{"formula": "Mn3Rh4Bi", "sg": "Im-3m, No. 229", "xc": "r²SCAN+rVV10", "max. atomic moment [Bohr magnetons]": 4.04, "J_s [T]": 1.37, "abs(P(E_F)) [%]": 17, "energy by which FM order is favored over the best competing order [meV per magnetic atom]": 20}
{"formula": "Y6Ni2Pb", "sg": "Immm, No. 71", "xc": "r²SCAN", "remark": "the magnetic order is undecided", "max. atomic moment [Bohr magnetons]": 0.06, "J_s [T]": 0.02, "abs(P(E_F)) [%]": 10, "energy by which FM order is favored over the best competing order [meV per magnetic atom]": 1}
{"formula": "Sr2FeInO5", "sg": "Ima2, No. 46", "xc": "r²SCAN", "max. atomic moment [Bohr magnetons]": 3.56, "J_s [T]": 0.00, "energy by which FM order is favored over the best competing order [meV per magnetic atom]": -171}
{"formula": "Ca7Mn3F20", "sg": "P2_1/c, No. 14", "xc": "r²SCAN+U", "remark": "the magnetic order is undecided", "max. atomic moment [Bohr magnetons]": 4.22, "J_s [T]": 0.00, "energy by which FM order is favored over the best competing order [meV per magnetic atom]": -8}
{"formula": "La2Cr2As2O3", "sg": "I4/mmm, No. 139", "xc": "r²SCAN", "max. atomic moment [Bohr magnetons]": 2.43, "J_s [T]": 0.00, "energy by which FM order is favored over the best competing order [meV per magnetic atom]": -221.9}
{"formula": "L21 Rh2FeSn", "xc": "r²SCAN", "max. atomic moment [Bohr magnetons]": 3.37, "J_s [T]": 0.00, "abs(P(E_F)) [%]": 0.0, "energy by which FM order is favored over the best competing order [meV per magnetic atom]": -13, "measured": "Rh2FeSn (tetragonally distorted Heusler, I4/mmm): saturation moment per atom 0.76 μB (from low-field study)"}
{"formula": "CuMn(OH)2F2", "sg": "Cc", "xc": "r²SCAN", "max. atomic moment [Bohr magnetons]": 4.07, "J_s [T]": 0.00, "energy by which FM order is favored over the best competing order [meV per magnetic atom]": -76}
{"formula": "Rb2BaNi2O5", "sg": "Cmcm, No. 63", "xc": "r²SCAN+U", "max. atomic moment [Bohr magnetons]": 1.74, "J_s [T]": 0.00, "energy by which FM order is favored over the best competing order [meV per magnetic atom]": -218.1}
{"formula": "CrOsO4", "sg": "Pnc2, No. 30", "xc": "r²SCAN+U", "max. atomic moment [Bohr magnetons]": 2.33, "J_s [T]": 0.00}
{"formula": "spinel ZnFe2O4", "xc": "r²SCAN", "max. atomic moment [Bohr magnetons]": 3.90, "J_s [T]": 0.00, "energy by which FM order is favored over the best competing order [meV per magnetic atom]": -34, "measured": "ordered moment 4 μB (spinel, for Fe, extrapolated to 0 K); ZnFe2O4 (cubic spinel, Fd-3m): saturation magnetisation 0.289 T (film, nanostructure, 298 K, as-sputtered in 27 mTorr O2, nanocrystalline, cation-disordered)"}
{"formula": "Cr3N2", "sg": "I4/mmm", "xc": "GGA-PBE", "max. atomic moment [Bohr magnetons]": 1.52, "J_s [T]": 0.00, "abs(P(E_F)) [%]": 0.0}
{"formula": "NiFeO2", "sg": "C2/m, No. 12", "xc": "r²SCAN+U+rVV10", "max. atomic moment [Bohr magnetons]": 3.37, "J_s [T]": 0.00, "energy by which FM order is favored over the best competing order [meV per magnetic atom]": -92}
{"formula": "Mn2GeRuO6", "sg": "R-3, No. 148", "xc": "r²SCAN+U", "max. atomic moment [Bohr magnetons]": 4.12, "energy by which FM order is favored over the best competing order [meV per magnetic atom]": -5}
{"formula": "Li2CoSnO4", "sg": "P2/m, No. 10", "xc": "r²SCAN+U", "max. atomic moment [Bohr magnetons]": 2.61, "J_s [T]": 0.00, "energy by which FM order is favored over the best competing order [meV per magnetic atom]": -3}
{"formula": "Tl2NiVCl6", "sg": "Fm-3m, No. 225", "xc": "r²SCAN+rVV10", "max. atomic moment [Bohr magnetons]": 2.50, "J_s [T]": 0.25, "energy by which FM order is favored over the best competing order [meV per magnetic atom]": 15}
{"formula": "BaF", "sg": "Fm-3m, No. 225", "xc": "GGA-PBE", "max. atomic moment [Bohr magnetons]": 0.13, "J_s [T]": 0.16, "abs(P(E_F)) [%]": 40, "energy by which FM order is favored over the best competing order [meV per magnetic atom]": 39}